Calculated properties

## Sr6P2NS in No. 14
r²SCAN+rVV10 results
Fermi-level density of states: 0.22 per eV per atom

## Li2IrCl6 in No. 58
r²SCAN results
formation energy from the elements: -1.27 eV per atom

## Na3Tl3NiBr8 in R-3m
r²SCAN+U+rVV10 shifted to the HSE06 gap results
direct absorption onset at α = 1 μm⁻¹: 3.86 eV
calculated offset of the absorption onset above the band gap: 0.98 eV
direct absorption onset at α = 10 μm⁻¹: 4.84 eV
α at 589 nm (direct transitions only): 0.00 per μm
ideal solar cell efficiency η (thickness L = 0.5 μm, direct absorption): 0.9 %

## Ra2Cu(OH)6 in No. 14
r²SCAN results
shortest O–H distance: 0.97 Å
shortest Cu–O distance: 1.95 Å
shortest Ra–O distance: 2.74 Å

## Rb2MoSe3 in C2/m
r²SCAN+rVV10 results
4p orbital population per Rb atom (occupied states): 6.0
centre of gravity of the occupied Rb 4p states with respect to the top of the valence band: -11.80 eV
4d orbital population per Mo atom (occupied states): 5.1
centre of gravity of the occupied Mo 4d states with respect to the top of the valence band: -3.32 eV
4p orbital population per Se atom (occupied states): 4.7
centre of gravity of the occupied Se 4p states with respect to the top of the valence band: -3.12 eV

## CoTiV4O12 in C2
r²SCAN+U results
cobalt electric field gradient (Vzz): -8.89 ×10²¹ V/m²
asymmetry parameter of the electric field gradient at Co: 0.31
Co quadrupolar coupling constant CQ (absolute value): 90.3 MHz
highest zero-field quadrupole resonance frequency of the Co nuclei: 19.2 MHz
titanium electric field gradient (Vzz): 2.12 ×10²¹ V/m²
asymmetry parameter of the electric field gradient at Ti: 0.57

## Ti2MnCu in P4/mmm
r²SCAN results
Ti atomic magnetic moment μ(Ti): -0.88 μB
Mn atomic magnetic moment μ(Mn): 2.62 μB
Cu atomic magnetic moment μ(Cu): -0.09 μB

## AgGeNbO5 in No. 15
r²SCAN results
formation energy from the elements: -1.97 eV per atom

## Y3Co2Sn3 in No. 63
r²SCAN results
4d orbital population per Y atom (occupied states): 2.1
Y 4d-band center vs. EF (occupied states): -2.05 eV
3d orbital population per Co atom (occupied states): 7.8
Co 3d-band center vs. EF (occupied states): -1.92 eV
5s orbital population per Sn atom (occupied states): 1.4
Sn 5s-band center vs. EF (occupied states): -7.72 eV

## La3MnAlS7 in No. 173
r²SCAN shifted to the HSE06 gap results
direct absorption onset at α = 1 μm⁻¹: 3.11 eV
calculated offset of the absorption onset above the band gap: 0.11 eV
direct absorption onset at α = 10 μm⁻¹: 3.44 eV
α at 589 nm (direct transitions only): 0.00 per μm
ideal solar cell efficiency η (thickness L = 0.5 μm, direct absorption): 3.2 %

## HgCoNpO6 in No. 163
r²SCAN+U results
ΔE_hull: 104 meV/atom
mass density: 8.58 g/cm3
formation energy with SOC: -1.757 eV per atom

## Hg3OCl4 in No. 198
r²SCAN results
formation energy from the elements: -0.71 eV per atom

## TlPuSbO6 in No. 8
r²SCAN shifted to the HSE06 gap results
zero-frequency electronic refractive index: 2.10
ε∞: 4.42
real part of the complex refractive index at 589 nm: 2.25
optical birefringence (λ → ∞): 0.091
birefringence Δn at 589 nm: 0.126
direct absorption onset at α = 1 μm⁻¹: 2.26 eV

## MnI3 in No. 12
r²SCAN+U+rVV10 results
DOS at EF with SOC: 0.81 per eV per atom

## MgZrTi in No. 63
r²SCAN results
elastic modulus c11: 91.5 GPa
elastic modulus c12: 42.4 GPa
elastic modulus c13: 81.2 GPa
elastic modulus c22: 107 GPa
elastic modulus c23: 42.6 GPa
elastic modulus c33: 89.6 GPa

## Cr3GeC2 in No. 194
r²SCAN results
2p orbital population per C atom (occupied states): 3.3
C 2p-band center vs. EF (occupied states): -4.27 eV

## Cu2Cr3AsS8 in No. 166
r²SCAN results
average net Bader charge per Cu atom: 0.63 e
average net Bader charge per Cr atom: 1.40 e
average net Bader charge per As atom: 1.05 e
average net Bader charge per S atom: -0.81 e

## YHf2In4 in No. 139
r²SCAN results
formation energy from the elements: -0.38 eV per atom

## KBaInSb2 in No. 12
r²SCAN+rVV10 results
Ba quadrupolar coupling constant CQ (absolute value): 57.0 MHz
highest zero-field quadrupole resonance frequency of the Ba nuclei: 28.6 MHz
indium electric field gradient (Vzz): -4.97 ×10²¹ V/m²
asymmetry parameter of the electric field gradient at In: 0.27
In quadrupolar coupling constant CQ (absolute value): 92.8 MHz
highest zero-field quadrupole resonance frequency of the In nuclei: 15.4 MHz

## Cu2AlSeS2 in No. 9
r²SCAN results
modulus of rigidity (G): 27.9 GPa
Young's modulus E: 75.1 GPa
Poisson's ratio: 0.34
mass density: 4.31 g/cm3
bulk modulus: 80.7 GPa
universal anisotropy index A^U: 1.0

## ScVSi in No. 62
r²SCAN results
net magnetization: 0.00 μ_B/atom

## ScTiAl2 in No. 123
r²SCAN results
ε1 at 633 nm: 2.0
ε2 at 633 nm: 17

## double perovskite Ba2CdWO6
r²SCAN results
formation energy from the elements: -2.64 eV per atom

## Ca2Cu3ZnGe4 in No. 115
r²SCAN results
volume: 17.6 Å³/atom

## HfTiNi4Al2 in No. 123
r²SCAN results
3p orbital population per Al atom (occupied states): 2.6
Al 3p-band center vs. EF (occupied states): -3.53 eV

## Mo3Mn in No. 223
r²SCAN results
interband contribution to ε2 at 0.5 eV: 142
interband contribution to ε2 at 0.75 eV: 96
interband contribution to ε2 at 1 eV: 78
interband contribution to ε2 at 1.25 eV: 63
interband contribution to ε2 at 1.5 eV: 50
interband contribution to ε2 at 2 eV: 36

## YbNiSi2 in No. 63
r²SCAN results
average net Bader charge per Yb atom: 1.45 e
average net Bader charge per Ni atom: -0.97 e
average net Bader charge per Si atom: -0.24 e

## NiCuZn5 in No. 123
r²SCAN results
Ni 3d partial density of states at the Fermi level per eV per Ni atom: 0.56
Cu 3d partial density of states at the Fermi level per eV per Cu atom: 0.049
Zn 3d partial density of states at the Fermi level per eV per Zn atom: 0.009

## Na2LiHgCl5 in No. 36
r²SCAN+rVV10 results
5d orbital population per Hg atom (occupied states): 10
centre of gravity of the occupied Hg 5d states with respect to the top of the valence band: -5.35 eV
3p orbital population per Cl atom (occupied states): 5.7
centre of gravity of the occupied Cl 3p states with respect to the top of the valence band: -1.77 eV

## In2AsP in I-42d
r²SCAN with spin–orbit coupling results
energy separation between the VBM and the split-off band: 0.22 eV
spin splitting ΔEVB: 0.00 meV
conduction-band spin splitting: 0.00 meV

## NaPdNp2S4 in No. 63
r²SCAN results
plasma frequency: 0.76 eV
root-mean-square Fermi velocity: 1.30 ×10⁵ m/s
product of resistivity and mean free path: 123 ×10⁻¹⁶ Ω m²
minimum plasma energy ħω_p: 0.30 eV
largest principal value of ωp: 1.09 eV
resistivity scaling figure of merit ρλ for the best axis: 65.5 ×10⁻¹⁶ Ω m²

## Hf2ON2 in C2
r²SCAN results
ΔE_hull: 76 meV/atom
cohesive energy per atom: 7.42 eV per atom
mass density: 10.61 g/cm3
formation energy with SOC: -2.391 eV per atom